Computed values

Within HSE06 + spin-orbit coupling, the junction between In₀.₇₅Ga₀.₂₅As₀.₁₈₇₅P₀.₈₁₂₅ and In₀.₅Al₀.₅As₀.₆₈₇₅P₀.₃₁₂₅ on a (001) In₀.₆₂₅Al₀.₃₇₅As substrate is found to have a conduction-band edge of In₀.₅Al₀.₅As₀.₆₈₇₅P₀.₃₁₂₅ above that of In₀.₇₅Ga₀.₂₅As₀.₁₈₇₅P₀.₈₁₂₅ of 0.373 eV, a valence-band edge of In₀.₇₅Ga₀.₂₅As₀.₁₈₇₅P₀.₈₁₂₅ above that of In₀.₅Al₀.₅As₀.₆₈₇₅P₀.₃₁₂₅ of 0.0699 eV, a theoretical band gap E_g of In₀.₇₅Ga₀.₂₅As₀.₁₈₇₅P₀.₈₁₂₅ of 1.10 eV and a theoretical band gap E_g of In₀.₅Al₀.₅As₀.₆₈₇₅P₀.₃₁₂₅ of 1.55 eV.
a CsCl-type TlCl(110)/cubic Si(110) heterostructure was studied in r2SCAN+rVV10 with HSE06 band edges, where its valence-band edge of TlCl above that of Si equals -1.80 eV and its conduction-band edge of TlCl above that of Si equals -0.654 eV.
a monoclinic Cs₂PaF₇(001)/cubic SrO(100) heterostructure was studied in r2SCAN+rVV10 with HSE06 band edges, where its valence-band edge of Cs₂PaF₇ above that of SrO equals -2.54 eV and its conduction-band edge of Cs₂PaF₇ above that of SrO equals -1.46 eV.
rhombohedral ZnPdF₆(011̄2) on top of rhombohedral LaAlO₃(0001) was studied in r2SCAN+rVV10, where its work of separation equals 1.66 J m-2, its minimum interfacial distance equals 1.76 Å and its interfacial dipole equals 2.63 eV.
fcc Au(111) on top of rhombohedral NaInS₂(101̄4) was studied in r2SCAN+rVV10 (remark: this method failed a lab check: work of separation), where its work of separation equals 0.695 J m-2.
the interface between HfTi and amorphous HfO₂ was studied in r2SCAN (remark: a learned potential made the glass; this method failed a lab check: effective work function on HfO₂), where its WF_eff equals 3.56 eV.
Within r2SCAN+rVV10, the interface between Cr(110) and Mo-terminated MoC(0001) (tungsten carbide structure) is found to have a work of separation of 4.61 J m-2, an adhesion work (no more than twice the surface energy of the metal) of 4.61 J m-2, a wetting angle of 62.0 deg and an interfacial distance of 2.33 Å.
fcc Ni(111) on top of hexagonal Al₅C₃N(0001) was studied in r2SCAN+rVV10, where its minimum interfacial distance equals 2.17 Å and its interfacial dipole equals 1.65 eV.